DFT results

With r2SCAN on r2SCAN+rVV10 geometries, we obtain for a surface O atom (bonded to 2 Hf, and to Hf of the adsorbate; 0.1 Å below the adsorbate-free surface's top heavy atom) beside reacted Hf(NMe2)4 (turned into C8H25HfN4 (with H from the slab, on Hf and O)) on OH-terminated m-HfO2(001) (7.6 bridging OH nm⁻²) (coverage 0.95 × 10¹⁴ cm⁻²) (remark: other products may be lower) a Bader charge of O (ground state) of -1.30 e and a Bader charge of O (with the core hole, counting its charge) of -0.79 e. With r2SCAN on r2SCAN+rVV10 geometries, we obtain for a surface O atom (bonded to 2 Al, and to Ti of the adsorbate; accepting an H bond from O; level with the adsorbate-free surface's top heavy atom) beside the adsorbed product of the step O-H* + TiCl4 → O-TiCl3* + HCl on hydroxylated α-Al2O3(0001), with 15.3 bridging OH per nm² (coverage 0.73 per nm²) (remark: the product may have lower forms) a Bader charge of O (ground state) of -1.34 e and a Bader charge of O (with the core hole, counting its charge) of -0.84 e. Calculations on a surface O atom (bonded to H and Si; 0.4 Å below the surface's top heavy atom; one of 4 alike) of a-SiO2 with OH coverage of 4.1 nm⁻² with r2SCAN on r2SCAN+rVV10 geometries (remark: one small patch, and a learned potential made the glass; the surface is metastable, as it has a lower form) yield a Bader charge of O (ground state) of -1.43 e, a Bader charge of O (with the core hole, counting its charge) of -0.95 e and a range of the initial-state O 1s shifts over the like atoms (highest less lowest) of 0.62 eV. With r2SCAN on r2SCAN+rVV10 geometries, we obtain for a surface O atom (bonded to H, Ga and Zn, and to Mo of the adsorbate; 0.3 Å below the adsorbate-free surface's top heavy atom) beside intact adsorbed MoO2Cl2 on a-InGaZnO4 with OH coverage of 6.9 nm⁻² (coverage 0.86 × 10¹⁴ cm⁻²) (remark: one small patch, and a learned potential made the glass; the surface is metastable, as it has a lower form; partly dissociated, with a bond stretched by over 18%; at best metastable, as a reacted form is lower; a bond of the surface opens) a Bader charge of O (ground state) of -1.29 e and a Bader charge of O (with the core hole, counting its charge) of -0.92 e.